Compound	Symmetry	Case	Method	Remark	Result
supported Mn_4 cluster on bare TiN(100)	-	most favorable stacked or standing-up configuration	r²SCAN+rVV10	-	minimum Mn-Mn interatomic distance in the cluster 2.53 Å; shortest distance to a surface N atom 1.94 Å; net atomic charge summed over the cluster, Bader method 0.43 e; Σm_Hirshfeld over the cluster atoms (spin only) 8.4 Bohr magnetons; cluster–substrate binding energy excluding the relaxation of the detached cluster (positive = bound) 5.68 eV
amorphous In-Ga oxide (In:Ga = 1:5)	-	O atom (bonded to 3 Ga at 1.84 to 1.98 Å) (the highest in coupling of 4 such), defect-free, quenched sample 1	HSE06 on r²SCAN geometries	such values missed their lab check; a learned potential made the glass	nuclear quadrupole coupling constant C_Q of ¹⁷O 6.41 MHz
gas-phase reaction WCl5I → WCl5 + I	-	-	a collision-limit estimate on CCSD(T)//PBE0-D3(BJ)	not checked against measurements; spin-orbit coupling is treated only roughly	log₁₀ of the upper-bound high-pressure-limit rate coefficient in s⁻¹ at 200 °C 9.9; log₁₀ of the upper-bound high-pressure-limit rate coefficient in s⁻¹ at 300 °C 11.1; log₁₀ of the upper-bound high-pressure-limit rate coefficient in s⁻¹ at 400 °C 11.9
O-vacancy defect close to the Al$_{2}$O$_{3}$-on-InP(001) interface (InP termination: In)	-	0.1 Å into the amorphous Al2O3 from interface 1, the upper cation-terminated (001) face of InP against Al2O3, total charge +1, reaction: H in the O vacancy → the vacancy + H on a nearby anion	HSE06 + transition-state theory with a kT/h prefactor	one path at one site in one model; not checked against measurements	log10 of the ZPE-corrected forward rate constant in s⁻¹ at 125 °C -2.9; log10 of the ZPE-corrected forward rate constant in s⁻¹ at 400 °C 3.8
the gas-phase dissociative electron attachment e⁻ + SiMe3(SH) → SiMe2(SH) + CH3⁻	-	-	CCSD(T)//ωB97X-D3(BJ)	not checked against measurements	thermochemical reaction threshold ΔE(0 K) 3.82 eV
interstitial O$_{2}$ molecule in amorphous In-Ga-Zn oxide (In:Ga:Zn = 2:1:3)	-	at a site beside a void where it rests at charge 0 as a triplet O2 molecule, with O bonded to Zn at 2.29 Å, and O bonded to In at 2.55 Å	HSE06	a learned potential made the glass; not checked against measurements, and a related check on crystals missed; one site in one model; includes a lasting rearrangement of the glass	E$_{c}$ − ε(0/-2) 1.10 eV; E$_{c}$ − ε(-1/-2) 1.09 eV
diamond cubic Si	Fd-3m	C on Si's site next to interstitial Cr, charge 0, spin 2, about Cs symmetry, nucleus: Si with 1 C at 1.91 Å and 3 Si at 2.37 to 2.42 Å, 3.8 Å from the atom with the most spin	HSE06	the isotropic part lacks core polarization	isotropic HFCC of ²⁹Si -7.67 MHz; ²⁹Si anisotropic hyperfine parameter b (with A∥ = a + 2b) -0.70 MHz
Ta(NH$_{2}$)(HF)F$_{2}$ on N-terminated ε-TaN(10$\bar{1}$1)	-	-	rev-vdW-DF2	some starts fell apart, so it may be short-lived	net adsorbate charge (Bader partitioning of the electron density) -0.02 e; work function change upon adsorption at one adsorbate per 1.12 nm² 0.37 eV; highest unscaled harmonic adsorbate frequency ω$_{max}$ 3379 cm-1